Computed values

amorphous In-Ga-Zn oxide (In:Ga:Zn = 3:1:1), In atom (bonded to 6 O at 2.16 to 2.34 Å), defect-free, quenched sample 6 | HSE06 on r2SCAN geometries (remark: such values missed their lab check, which had only other elements; a learned potential made the glass; the sign means little, as η is near 1) | quadrupole coupling C_Q of ¹¹⁵In: 109 MHz
amorphous 5:1:3 indium-gallium-zinc oxide, In atom (bonded to 5 O at 2.06 to 2.25 Å), defect-free, quenched sample 6 | HSE06 on r2SCAN geometries (remark: such values missed their lab check, which had only other elements; a learned potential made the glass) | quadrupole coupling C_Q of ¹¹⁵In: -148 MHz
amorphous 2:3:1 indium-gallium-zinc oxide, In atom (bonded to 6 O; 2.78 Å from the defect) at interstitial H (charge -1; as H on metal; nearest metals Zn at 1.7 Å, Zn at 2.0 Å, In at 2.4 Å, In at 2.8 Å and Ga at 3.6 Å) | LAK on r2SCAN geometries (remark: such values missed their lab check, which had only other elements; a learned potential made the glass; usually not the lowest form at this charge; includes a lasting rearrangement of the glass) | quadrupole coupling C_Q of ¹¹⁵In: 254 MHz
amorphous indium gallium oxide with an atomic In:Ga ratio of 2:1, In atom (bonded to 6 O; 3.77 Å from the defect) at interstitial H (charge -1; as H on metal; nearest metals In at 1.7 Å, Ga at 2.6 Å, In at 2.8 Å, In at 3.0 Å and In at 3.4 Å) | HSE06 on r2SCAN geometries (remark: such values missed their lab check, which had only other elements; a learned potential made the glass; usually not the lowest form at this charge; includes a lasting rearrangement of the glass) | quadrupole coupling C_Q of ¹¹⁵In: 186 MHz